First-principles data

Calculations on Si substituting for P (site 3 of 3) in Al4NP3 (space group R3m) (1 in 12) with DFT (r2SCAN) yield a substitution energy of 2.80 eV.

With r2SCAN+rVV10+SOC, we obtain for Cl incorporated on the S sublattice (Cl_S) (next to 2 Mo and 1 V) in zirconium molybdenum vanadium sulfide ZrMo₂VS₈ (space group Pmm2, #25) (on 1 of 16 sublattice sites) a substitution energy of -0.50 eV.

Calculations on Co incorporated on the Pd sublattice (Co_Pd) in Ba-Pd-Zn compound BaPdZn₂ (space group Cmcm, #63) (on 1 of 8 sublattice sites) with hybrid DFT (HSE06) yield a substitution energy of 2.86 eV.

With DFT (r2SCAN), we obtain for Se incorporated on the Te sublattice (Se_Te) (site 1 of 2) in CdZn₃S₂Te₂ (space group P3m1, #156) (on 1 of 8 sublattice sites) a substitution energy of -0.62 eV.

Calculations on Mo substituting for Si in CuSiO3 (space group Pmma) (1 in 8) with r2SCAN+rVV10 (remark: not the ground state; doubtful) yield a substitution energy of 4.49 eV.

Calculations on Pt incorporated on the Pd sublattice (Pt_Pd) (next to 3 La and 6 Zn) in La-Pd-Zn compound La₃Pd₄Zn₄ (space group C2/m, #12) (on 1 of 12 sublattice sites) with DFT (r2SCAN) yield a substitution energy of -0.58 eV.

Calculations on In substituting for Ge (site 2 of 2) in HfGe3O8 (space group C2/m) (1 in 9) with DFT (PBEsol) yield a substitution energy of 2.25 eV.

Calculations on Br substituting for Si in diamond cubic Si (space group Fd-3m) (1 in 54) with DFT (PBEsol) (remark: doubtful) yield a substitution energy of 2.08 eV.

With vdW-DF-C09, we obtain for Al incorporated on the Sn sublattice (Al_Sn) in lead tin sulfide PbSnS₃ (space group Pnma, #62) (on 1 of 8 sublattice sites) (remark: doubtful: it includes the strain energy of another functional's geometry) a substitution energy of -1.14 eV.

With hybrid DFT (HSE06), we obtain for Ag substituting for Cu in Zr3NiCu2Al3 (space group P31m) (1 in 6) a substitution energy of 0.69 eV.

With SCAN+rVV10, we obtain for Si substituting for As (site 3 of 5) in In4Ga4P3As5 (space group Pm) (1 in 10) (remark: doubtful: it includes the strain energy of another functional's geometry) a substitution energy of 1.52 eV.

With DFT (r2SCAN), we obtain for Zn incorporated on the Al sublattice (Zn_Al) in Ti-Pd-Al compound Ti₂Pd₉Al (space group P4/mmm, #123) (on 1 of 4 sublattice sites) a substitution energy of 1.05 eV.

With DFT (PBEsol), we obtain for In incorporated on the Pd sublattice (In_Pd) (site 3 of 4) in Nb-Pt-Pd compound Nb₂PtPd₉ (space group P4/mmm, #123) (on 1 of 18 sublattice sites) (remark: doubtful) a substitution energy of 1.54 eV.

Calculations on Cd substituting for Se (site 2 of 3) in HfSe3 (space group P21/m) (1 in 24) with r2SCAN+D3(BJ) yield a substitution energy of 0.14 eV.

Calculations on Hg incorporated on the Ag sublattice (Hg_Ag) in stannite Ag₂CdGeSe₄ (space group I4̄2m, #121) (on 1 of 8 sublattice sites) with DFT (r2SCAN) yield a substitution energy of 0.64 eV.

Calculations on Pd substituting for Ru in SrRu2GeP (space group I4mm) (1 in 10) with hybrid DFT (HSE06) yield a substitution energy of -0.28 eV.

With MACE-MPA-0 (machine-learned potential), we obtain for Ga incorporated on the Ni sublattice (Ga_Ni) in Ti₂Pt₂NiCuAl₂ (space group P4̄m2, #115) (on 1 of 4 sublattice sites) a substitution energy of 0.82 eV.

Calculations on Cd incorporated on the Au sublattice (Cd_Au) (8-fold site) in Zr-Nb-Au compound Zr₄NbAu₃ (space group P4/mmm, #123) (on 1 of 12 sublattice sites) with r2SCAN-L (remark: doubtful: it includes the strain energy of another functional's geometry) yield a substitution energy of 0.85 eV.

Calculations on Ga substituting for Ge (5-fold site) in BaPtGe3 (space group I4mm) (1 in 15) with r2SCAN+SOC (remark: doubtful: it includes the strain energy of another functional's geometry) yield a substitution energy of -0.06 eV.

With OFR2, we obtain for Ga incorporated on the Al sublattice (Ga_Al) in Mg-Zr-Al compound MgZr₆Al (space group P4/mmm, #123) (on 1 of 4 sublattice sites) (remark: doubtful: it includes the strain energy of another functional's geometry) a substitution energy of -0.09 eV.

Calculations on B incorporated on the N sublattice (B_N) in hafnium zinc nitride Hf₃Zn₃N (space group Fd3̄m, #227) (on 1 of 4 sublattice sites) with MACE-MPA-0 (machine-learned potential) yield a substitution energy of 2.66 eV.

With r2SCAN+rVV10, we obtain for Cr substituting for Ti in ramsdellite TiO2 (space group Pnma) (1 in 8) a substitution energy of 3.89 eV.

Calculations on Al incorporated on the Zn sublattice (Al_Zn) (site 1 of 2) in La-Zn compound La₅Zn₃ (space group P4/mmm, #123) (on 1 of 12 sublattice sites) with PET-MAD-S 1.6 (machine-learned potential) yield a substitution energy of -0.26 eV.

Calculations on Pb incorporated on the Ga sublattice (Pb_Ga) in W-Cr-Ga compound WCr₄Ga (space group F4̄3m, #216) (on 1 of 4 sublattice sites) with WC (remark: doubtful: it includes the strain energy of another functional's geometry) yield a substitution energy of 2.39 eV.

With hybrid DFT (HSE06), we obtain for S incorporated on the Se sublattice (S_Se) (site 1 of 2) in a sheet of ReSeTe (on 1 of 12 sublattice sites) a substitution energy of -0.29 eV.

Calculations on Sn incorporated on the Ge sublattice (Sn_Ge) in zirconium cobalt germanide Zr₄Co₇Ge₆ (space group Im3̄m, #229) (on 1 of 12 sublattice sites) with hybrid DFT (HSE06) yield a substitution energy of 1.11 eV.

Calculations on Zn incorporated on the Hg sublattice (Zn_Hg) in mercury tungsten oxide HgWO₄ (space group C2/c, #15) (on 1 of 4 sublattice sites) with r2SCAN+D3(BJ) yield a substitution energy of -1.95 eV.

With r2SCAN+SOC, we obtain for Ru incorporated on the Ir sublattice (Ru_Ir) (site 1 of 3) in iridium platinum germanide Ir₃PtGe₄ (space group Pm, #6) (on 1 of 12 sublattice sites) (remark: doubtful: it includes the strain energy of another functional's geometry) a substitution energy of 0.36 eV.

Calculations on Au incorporated on the Pt sublattice (Au_Pt) in Nb-Mn-Pt compound Nb₂Mn₃Pt (space group R3̄m, #166) (on 1 of 4 sublattice sites) with hybrid DFT (HSE06) (remark: doubtful: it includes the strain energy of another functional's geometry) yield a substitution energy of 1.57 eV.

With MACE-MPA-0 (machine-learned potential), we obtain for As incorporated on the Ge sublattice (As_Ge) in thortveitite-type Sc₂Ge₂O₇ (space group C2/m, #12) (on 1 of 8 sublattice sites) a substitution energy of 1.62 eV.

Calculations on P incorporated on the Se sublattice (P_Se) in silver cadmium tin selenide Ag₂CdSnSe₄ (space group I4̄2m, #121) (on 1 of 20 sublattice sites) with DFT (r2SCAN) yield a substitution energy of 1.38 eV.

With DFT (LDA), we obtain for Ge incorporated on the Al sublattice (Ge_Al) in scandium indium aluminum nitride ScIn₂AlN₄ (space group P2/m, #10) (on 1 of 4 sublattice sites) (remark: doubtful: it includes the strain energy of another functional's geometry) a substitution energy of 3.27 eV.